DFT results

Compound; Case; Functional; Remark; Result
CHCHNH₂_ads → CHCHNH_ads + H_ads on aluminum-terminated NiAl(100); -; r2SCAN+rVV10//rev-vdW-DF2; the same calculation in rev-vdW-DF2 missed its lab check; ETS − EIS, with the adsorbed reactant as initial state 1.30 eV
elementary step H₂O(ads) → OH(ads) + H(ads) on Mo(110) at a toluene precoverage of 1.1 nm⁻²; 1.75 nm² surface supercell; optB88-vdW//rev-vdW-DF2; the same calculation in rev-vdW-DF2 missed its lab check on clean surfaces' barriers; "ETS − EIS, with the adsorbed reactant as initial state 0.42 eV; ETS − E(separately adsorbed products) 1.87 eV"
the reaction cyclo[C(CH3)(NCH3)N(CH3)SiH]* → SiHC(CH3)(NCH3)2* on Co(0001); -; rev-vdW-DF2; "this method missed its lab check; the barrier may be far too high, as the path may not begin at the reactant's lowest pose; only an estimate, as no saddle converged"; ETS − EIS, with the adsorbed reactant as initial state 2.67 eV
the reaction H2O* → OH* + H* on Ru(0001) precovered with 1.9 chd per nm²; 1.59 nm² cell, chd: 1,3-cyclohexadiene; RPBE//rev-vdW-DF2; -; "ETS − EIS, with the adsorbed reactant as initial state 0.69 eV; ETS − E(separately adsorbed products) 1.19 eV"
the reaction O2* → 2 O* on Rh(111) precovered with 1.3 hfac per nm²; 1.57 nm² cell, hfac: hexafluoroacetylacetonate; RPBE//rev-vdW-DF2; -; "ETS − EIS, with the adsorbed reactant as initial state 0.11 eV; ETS − E(separately adsorbed products) 2.54 eV"
CH₄(a) → CH₃(a) + H(a) on Ti₅Si₃(0001)-Si/Ti; -; r2SCAN+rVV10//rev-vdW-DF2; "the same calculation in rev-vdW-DF2 missed its lab check; run without spin, with rev-vdW-DF2's change with spin added; the program warned about an electronic state"; "ETS − EIS, with the adsorbed reactant as initial state 0.45 eV; Ea,app (from the gas-phase reactant) 0.17 eV"
the reaction (Cp)* → cyclo[CCHCHCHCH]* + H* on Ir(111) precovered with 3.9 N per nm²; 1.03 nm² cell; RPBE//rev-vdW-DF2; -; "ETS − EIS, with the adsorbed reactant as initial state 1.06 eV; ETS − E(separately adsorbed products) 0.55 eV; TS energy shift, covered minus clean surface, gas-referenced 0.39 eV"
reaction Cu(Me-amd)* → Cu(CH3NC(CH3)NCH2)* + H* on Al-terminated θ-CuAl2(001) precovered with 6.2 C2H5 per nm²; 1.46 nm² cell, Me-amd: N,N'-dimethylacetamidinate; r2SCAN+rVV10//rev-vdW-DF2; "the same calculation in rev-vdW-DF2 missed its lab check on clean surfaces' barriers; the surface itself rearranges; the layer rearranges into a higher form than its reference, and a lower one may exist; the layer has a lower arrangement that the search missed"; ETS − EIS, with the adsorbed reactant as initial state 1.60 eV
dissociation of adsorbed CoCl₂ into adsorbed CoCl and adsorbed Cl on the Si-terminated (111) surface of CoSi₂ precovered with 9.0 Cl per nm²; 1.12 nm² surface supercell; r2SCAN+rVV10//rev-vdW-DF2; "the same calculation in rev-vdW-DF2 missed its lab check on clean surfaces' barriers; the surface itself rearranges; the layer rearranges into a higher form than its reference, and a lower one may exist; an adsorbed state may be short-lived; the saddle has no imaginary mode on a rigid slab; may include a further rebuilding of the surface; the saddle is mainly another motion than the bond's breaking; the reactant is unbound in this method, so this means little"; ETS − EIS, with the adsorbed reactant as initial state 0.17 eV
H transfer from adsorbed SiHOCH(CH₃)₂ to the Si/Ti-terminated C54-TiSi₂(131) surface (unit cell with a < b < c) to give SiOCH(CH₃)₂* and H*; -; optB88-vdW//rev-vdW-DF2; the same calculation in rev-vdW-DF2 missed its lab check; ETS − EIS, with the adsorbed reactant as initial state 0.56 eV
reaction Ru(C6H6)(chd)* → Ru(chd)* + C6H6* on Al-terminated RuAl(100) precovered with 16.1 H per nm²; 1.61 nm² cell, chd: 1,3-cyclohexadiene; r2SCAN+rVV10//rev-vdW-DF2; "the same calculation in rev-vdW-DF2 missed its lab check on clean surfaces' barriers; DFT didn't follow the whole path"; ETS − EIS, with the adsorbed reactant as initial state 1.26 eV
elementary step *SiCl₂I₂ → *SiCl₂I + *I on the Ni/Si-terminated (010) facet of NiSi in the cell setting with b < a < c; -; rev-vdW-DF2; this method missed its lab check; "ETS − EIS, with the adsorbed reactant as initial state 0.19 eV; Ea,app (from the gas-phase reactant) -0.67 eV"